DFT results

a-Al2O3 slab with 7.2 surface OH per nm², dicarbonyl(methylcyclopentadienyl)(nitrosyl)molybdenum adsorbed on a full inhibitor layer of aniline (bound by aniline + OH* → C6H6N* + H2O; 4.5 per nm²), less one molecule per cell,, slab cell with a surface area of 1.11 nm² by r²SCAN+rVV10 (remark: not checked against measurements; one patch of a glass that a learned potential made; the slab has a lower form) -> adsorption energy of the intact molecule, negative when bound -0.64 eV
free-standing SnO2 in the rutile structure (P42/mnm, (100) slab, thickness = 2 cation layers), before adsorption by PBEsol on r²SCAN+rVV10 geometries (remark: not checked against measurements) -> γ_surf (mean of both faces) 1.3 J m⁻², E − E_bulk(rutile, P42/mnm) 1194.4 meV per cation, absolute vacuum-level difference between the two surfaces 0.00 eV
wurtzite Al0.75Sc0.25N with Ga on 16.7% of the cation sites, (0001) film at -1% biaxial strain, one quasi-random Al28Sc12Ga8N48 cell by r²SCAN+rVV10 (remark: this method missed its lab check) -> ordinary component of the high-frequency dielectric tensor, E ⊥ c 4.95, high-frequency dielectric constant parallel to the c axis 5.16
wurtzite aluminium nitride in P63mc, Mg(Al) defect, lowest-energy configuration for each charge state by HSE06 (remark: not checked against measurements) -> defect relaxation volume for q = 0 5.4 Å³, dE_f/dε for biaxial strain in the (001) plane, tension positive, q = 0 -176 meV/%, strain coefficient of the formation energy for uniaxial stress along [100], tension positive, charge state q = 0 -62 meV/%